DFT results

* chalcopyrite CuGaTe2 in I-42d, (110) surface, 8.5 Å film: HSE03 electron affinity 3.67 eV
* hexagonal ScAuGe in P6₃mc, hexagonal, (112̄0) face, d_slab = 6.5 Å: PBEsol electronic density of states near the Fermi level (within about 0.2 eV) 0.527 states/eV per atom
* TiZrPTe2 in R3m, sheet, 2 layers: LDA vacuum work function 5.29 eV
* rhombohedral Zr₃Ta₂C₅ in R3̄m, rhombohedral: LAK electronic density of states near the Fermi level (within about 0.4 eV) 0.240 states/eV per atom
* tetragonal MgZnO₂ in P4/mmm, tetragonal: PBE+D3 (remark: doubtful: it includes the strain energy of another functional's geometry) formation energy -2.08 eV atom⁻¹
* NiCu2Al3 in P2/m, Co substituting for Ni, 1 in 4: LDA (remark: doubtful: it includes the strain energy of another functional's geometry) substitution energy E_sub -0.06 eV
* rhombohedral BaTiO3 in R3m, under -1% of biaxial strain in the (0001) plane: PBE calculated widest gap in the density of states around E_F 2.506 eV, calculated gap between the highest occupied and lowest unoccupied levels 2.506 eV; vs experiment: unstrained BaTiO3 (tetragonal, P4mm): band gap 3.3 eV
* tetragonal TaNiAl₂ in I4̄m2, tetragonal, (100) face, d_slab = 7.6 Å: PET-OMat-S (machine-learned potential) surface energy γ 1.75 J/m²
* trigonal Sn₂GeSi in P3m1, trigonal: PBE+D3 electronic density of states near the Fermi level (within about 0.4 eV) 0.128 states/eV per atom
* Ta2W in Fmmm, (100) surface, 9.7 Å film: LDA vacuum work function 3.61 eV
* Al2PAs in R3m, neutral Al-on-P antisite, under +4.5% of biaxial strain in the (0001) plane ({111} on the underlying cubic axes), 28-atom cell, from the pure elements: PBEsol+D3(BJ) (remark: doubtful: it includes the strain energy of another functional's geometry) ΔE_f 3.41 eV
* GaAlAs2 in Pmc21, neutral Al-on-Ga antisite, 32-atom cell, from the pure elements: PBE ΔE_f -0.29 eV